Formula  Symmetry  Case  Method  Remark  Result
reaction Al(CH3)3* → Al(CH3)2* + CH3* on Al-terminated θ-CuAl2(001) precovered with 15.7 Al per nm²  -  1.46 nm² cell  r2SCAN+rVV10//rev-vdW-DF2  the same calculation in rev-vdW-DF2 missed its lab check on clean surfaces' barriers; the surface itself rearranges; an adsorbed state may be short-lived  reaction barrier measured from the adsorbed reactant 0.02 eV
wurtzite gallium mononitride  P6_3mc  complex formed by an interstitial H atom and an interstitial F atom, charge 0, Cs symmetry, local vibrational mode: the 6th highest of 8, in a phonon gap  DFT (r2SCAN)  its lab check passed, but had no case like this  H→D isotope shift of the defect's harmonic vibrational frequency -53.0 cm^-1; harmonic H/D frequency ratio with the defect's H replaced by D 1.113; ν_harm(¹⁵N) − ν_harm(¹⁴N) for substitution of one N at a distance of 1.01 Å from the defect H -10.4 cm^-1
amorphous InGaZnO4  -  O atom (bonded to 2 In, 1 Ga and 1 Zn; 3.21 Å from the defect) at an O vacancy (charge 0; the missing O was bonded to 1 In, 1 Ga and 1 Zn; nearest metals In at 1.8 Å, Zn at 1.9 Å, Ga at 2.3 Å, In at 2.9 Å and In at 3.5 Å)  DFT (r2SCAN)  such values missed their lab check; a learned potential made the glass  electric quadrupole coupling constant C_Q of the O-17 nucleus -2.69 MHz; quadrupole asymmetry parameter η 0.26
Mn_3 on single-layer MoS2  -  -  r2SCAN+rVV10  this method missed its lab check; reactions weren't searched for, so a lower one may exist  ΔE (surface-bond-breaking vs lowest-energy intact configuration) -2.33 eV
gaseous Mn(CO)3⁺  -  cation of: tricarbonylmanganese  ωB97M-V//ωB97X-D3(BJ)  -  lowest-energy spin multiplicity 5
β-Si3N4  P63/m  Mg on Si's site next to interstitial H, charge 0, Cs symmetry, local vibrational mode: the highest of 3 found about its light atoms, mainly a stretch of N-H  DFT (r2SCAN)  -  ν_anh(0→1) of the uncoupled mode 3156 cm^-1; first-overtone band position including anharmonicity 6164 cm^-1; anharmonic fundamental frequency with H replaced by D 2331 cm^-1; anharmonic H/D frequency ratio 1.354; (ν_anh − ν_harm)/ν_harm -4.4 %
amorphous In-Ga oxide (In:Ga = 3:1)  -  In atom (bonded to 5 O; to 6 O without the defect; 3.99 Å from the defect) at an O vacancy holding one H (charge +1; as H on metal; the missing O was bonded to 1 In and 2 Ga; nearest metals Ga at 1.7 Å, In at 2.2 Å, Ga at 2.4 Å, Ga at 2.7 Å and Ga at 3.5 Å)  HSE06 on r2SCAN geometries  such values missed their lab check, which had only other elements; a learned potential made the glass  ¹¹⁵In quadrupole coupling C_Q (eQV_zz/h) 213 MHz
Ru_Al at the Σ3 (111)[1-10] STGB in CsCl-type IrAl  -  one solute atom per 0.62 nm²  RPBE  not checked against measurements; the fracture surfaces are metastable  change in Griffith work of interfacial separation per solute atom (Rice-Wang, negative if embrittling), solute kept at the site where cleavage finds it 0.74 eV
gaseous CF3COOH  -  name: trifluoroacetic acid  ωB97M-V//ωB97X-D3(BJ)  the ion is at best metastable  electron affinity E(optimized neutral) − E(optimized anion) -0.04 eV
RhH(PF3)4* on P-precovered Rh(111), 5.1 P nm⁻²  -  1.57 nm² cell  optB88-vdW//rev-vdW-DF2  the same calculation in rev-vdW-DF2 missed its lab check on clean surfaces; it binds differently on the clean surface  change in adsorption energy relative to the clean surface (positive = weaker binding) 0.53 eV
aqueous reaction H3PO4 + H4O6Si2 (SMILES O[Si]1(O)O[Si](O)(O)O1) → Si(OH)2(OSi(OH)3)(OP(O)(OH)2)  -  undissociated molecules at 1 mol/L in pure water, no explicit solvent  ωB97M-V/C-PCM//B3LYP-D4  checked against only a few measurements  Gibbs free energy of reaction at 25 °C -87.5 kJ/mol
4H-SiC  P63mc  Se on Si's site next to a vacancy of Si, in the lowest form on its migration path  DFT (r2SCAN)  a rival form or path lies close; not checked against measurements  relaxation volume for q = +1, EF at the VBM -5.0 Å³; relaxation volume (charge state +1, electron reservoir at the CBM) -4.7 Å³
gas-phase reaction Zn(tBu)2 → ZnH(tBu) + Me2C=CH2  -  -  ωB97M(2)//PBE0-D3(BJ)  not checked against measurements  enthalpy of reaction at 298 K 75.1 kJ/mol
amorphous In-Ga-Zn-O (In:Ga:Zn = 3:1:2)  -  O atom (neighbours In at 2.08 Å (which has 6 O), In at 2.10 Å (5 O), In at 2.10 Å (5 O)), defect-free, quenched sample 4, 1 eV broadening, energy scale calibrated to ZnO's measured peak  LAK with a full core hole on r2SCAN geometries  not checked against measurements; a learned potential made the glass  absolute height of the 1st of 3 peaks in the oxygen K-edge absorption spectrum 0.73 Mb; peak absorption cross section at the oxygen K edge (2nd peak out of 3) 0.56 Mb; O K-edge absorption cross section at the 3rd of 3 peaks 0.81 Mb
pristine copper (111) substrate  -  Hf atom (bonded to 4 F, and to 2 Cu of the surface) of intact adsorbed HfF4, coverage 1.14 per nm²  RPBE ΔSCF on r2SCAN+rVV10 geometries  not checked against measurements; less sure for a transition metal in a compound  hafnium 4f7/2 core-electron binding energy shift (ΔCEBE) from Hf bonded to 4 F in gaseous HfF4, after addition of the work function of the surface without adsorbate -3.80 eV
one Au atom on free-standing monolayer 1H-MoSe2 with one Mo vacancy  -  -  r2SCAN+rVV10  this method missed its lab check  Eb at the lowest-energy site, relative to the free atom (positive = bound) 4.33 eV; energy at the top of the pass-through barrier, relative to the atom far from the sheet -4.32 eV; adsorption energy at the most stable site relative to bulk Au, negative if more stable than the bulk -0.51 eV; energy at the through-sheet saddle point with respect to bulk gold -0.50 eV; lowest-energy-site energy with respect to an adatom on the pristine monolayer -3.29 eV; transition-state energy for passing through the sheet, relative to an adatom on the pristine sheet -3.28 eV